Computed values

Formula & Symmetry & Functional & Remark & Magnetic moment per atom [Bohr magnetons per atom] \\
\hline
PbMg2F6 & Fm-3m & HSE06 hybrid DFT & - & 0.00 \\
sodium trithiophosphate & Cmc2$_1$ & DFT (PBE) & - & 0.00 \\
KRh2Ge2 & I4/mmm & r2SCAN meta-GGA & - & 0.00 \\
EuPdTl2 & Cmcm & r2SCAN meta-GGA & - & 1.77 \\
AgCoF$_3$ & P2$_1$/m & r2SCAN+U & - & 0.00 \\
BaGaH5 & Pmn21 & r2SCAN meta-GGA & - & 0.00 \\
LaReN$_3$ & Pm-3m & DFT (PBE) & - & 0.00 \\
YMn3Co2 & Cmmm & r2SCAN meta-GGA & - & 0.77 \\
Rb$_2$CuVS$_4$ & Fddd & r2SCAN+rVV10 & - & 0.00 \\
Li4MnH6 & Im-3m & r2SCAN meta-GGA & the magnetic order is undecided & 0.00 \\
MnSr3AsF5 & P4/nmm & r2SCAN+U & - & 0.00 \\
CsCrF$_4$ & P-62m & DFT (PBE) & - & 0.00 \\